DFT results

Within PBEsol, a neutral scandium monovacancy (V_Sc) in Sc2TiSiO7 (Cm, no. 8) (supercell size: 33 atoms) is found to have an average outward displacement of the defect's nearest neighbors of 0.245 Å and a largest displacement magnitude among host-lattice atoms of 0.533 Å.
Within rSCAN, substitutional phosphorus on the tellurium site (P_Te) in TaMoSe3Te (P3m1, no. 156) (1 in every 4 substituted) (remark: doubtful: it includes the strain energy of another functional's geometry) is found to have a substitution energy of 0.25 eV.